DFT results

HfTi<sub>2</sub>N<sub>3</sub> in I4/mmm by PET-OMat-S (machine-learned potential) → enthalpy of formation -1.8 eV/atom
SrHg<sub>2</sub>As<sub>2</sub> in P-3m1 by PET-OMAD-S (machine-learned potential) → enthalpy of formation -0.5 eV/atom
beta-K2CO3 in C2/c by DFT-PBE → enthalpy of formation -1.8 eV/atom [experiment: K2CO3 (P21/c): formation enthalpy = -1146 kJ/mol, or -1.98 eV/atom (298 K)]
Ge<sub>2</sub>SnN<sub>4</sub> in Pm by PET-OMat-S (machine-learned potential) → enthalpy of formation 0.1 eV/atom
SrCaNb<sub>2</sub>O<sub>6</sub> in P4/mmm by DFT-r2SCAN → enthalpy of formation -3.0 eV/atom
TiMo<sub>3</sub>Te<sub>8</sub> in P-6m2 by DFT (LDA) → enthalpy of formation -0.3 eV/atom
tetragonal rutile vanadium(IV) oxide by DFT-PBEsol → enthalpy of formation -2.4 eV/atom [experiment: formation enthalpy = -713 kJ/mol (tetragonal)]
La2CuSnO6 in R-3 by DFT-PBE → enthalpy of formation -2.3 eV/atom